DFT results

A neutral W vacancy (site 2 of 3) in W5Mo3 (P4/mmm) (32-atom cell, Mo-rich) was studied in HSE06 hybrid DFT (remark: doubtful: it includes the strain energy of another functional's geometry), where its formation energy equals 4.15 eV. Within r2SCAN meta-GGA, a neutral In interstitial in Zr2InS4 (P2/m) (28-atom cell, from the pure elements) is found to have a formation energy of 0.17 eV. A neutral B interstitial defect in LaRhGa5 (P4/mmm) (28 atoms/cell) was studied in DFT (PBEsol), where its density of states within about 0.4 eV of the Fermi level equals 0.371 states/eV per atom. A (110) film of AuAg8 (about 12 Å thick ({100} on the underlying cubic axes), with In for the outermost Ag) was studied in DFT (PBEsol), where its mean distance to the nearest neighbour equals 2.869 Å, its height between the outermost atoms equals 12.52 Å and its distance from a replaced site to the nearest atom of the rest of the film equals 2.854 Å. As-site Te (next to 1 Ga and 3 In) in In6GaAs3Sb4 (P1) (1/6 substitution) was studied in DFT (PBEsol) (remark: doubtful), where its substitution energy equals -0.01 eV. Within PBEsol+D3(BJ), neutral antisite Ga on the In sublattice (next to 2 P and 2 Sb) in In2Ga3P2Sb3 (Cm) (30-atom supercell, elemental reference states) (remark: doubtful: it includes the strain energy of another functional's geometry) is found to have a formation energy of 0.02 eV. Within DFT-LDA, Ga2Te5 (I4/m) is found to have a volume of 28.9 Å³ per atom. A (001) slab of Sc5TiIn6 (Immm) (thickness t = 6.6 Å) was studied in r2SCAN meta-GGA, where its work function equals 3.79 eV. Within r2SCAN meta-GGA, WRh2Co (Ama2) is found to have a density of states within about 0.2 eV of the Fermi level of 0.474 states/eV per atom, a spin polarisation near the Fermi level of -17.27 % and a largest spin moment on one atom of 1.298 μB. Within HSEsol+SOC, a (100) slab of LaCoBN (P4/nmm) (thickness t = 16.6 Å) (remark: doubtful: it includes the strain energy of another functional's geometry) is found to have a surface energy of 2.07 J/m². A (100) slab of Pd5Ag7 (C2/m) (thickness t = 6.4 Å) was studied in WC (remark: doubtful: it includes the strain energy of another functional's geometry), where its surface energy equals 1.47 J/m². A (001) slab of Ti2As (I4/mmm) (thickness t = 7.0 Å) was studied in PBEsol+DMFT, where its largest lasting moment of a d shell in the paramagnet equals 0.512 μB, its largest instantaneous moment of a d shell equals 1.730 μB and its mass enhancement of the quasiparticles equals 1.476.